Simulation summary

NaIrS2 [#166] by PBEsol → elastic Debye temperature 307.5 K
ordered Ga0.5Al0.5P [#11] by PET-OMAD-S (machine-learned potential) → elastic Debye temperature 423.6 K
hcp ruthenium by PBEsol → elastic Debye temperature 575.1 K [observed: Debye temperature = 600 K (hexagonal)]
ordered Mg0.5Cd0.5Se0.5Te0.5 [#160] by PBEsol → elastic Debye temperature 184.6 K
PdPtGeSi [#26] by PBEsol → elastic Debye temperature 331.3 K
AgBi3Se6 [#2] by PBEsol → elastic Debye temperature 143.9 K
SrMgO2 [#123] by PBEsol → elastic Debye temperature 567.0 K
Sc2InSb [#166] by HSE06 → elastic Debye temperature 263.7 K